Simulation summary

YMgAl (P-62m, hexagonal) by DFT (r2SCAN) => surface energy γ of the lowest-energy face in its most stable termination 1.13 J m⁻², electron work function for the energetically most favorable surface orientation and termination 3.63 eV, Al fraction of the lowest-energy surface in top view 15 %
Y3Si (Pnma, orthorhombic), element: Si by DFT (r2SCAN) => surface energy γ of the lowest-energy face in its most stable termination 1.08 J m⁻², electron work function for the energetically most favorable surface orientation and termination 3.11 eV, Si fraction of the lowest-energy surface in top view 10 %
CaMgB4 (Cmmm, orthorhombic) by DFT (r2SCAN) => surface energy γ of the lowest-energy face in its most stable termination 0.89 J m⁻², electron work function for the energetically most favorable surface orientation and termination 3.02 eV
Ti2Co3Si (P6_3/mmc, hexagonal), element: Si by DFT (r2SCAN) => surface energy γ of the lowest-energy face in its most stable termination 2.05 J m⁻², electron work function for the energetically most favorable surface orientation and termination 3.97 eV, Si fraction of the lowest-energy surface in top view 36 %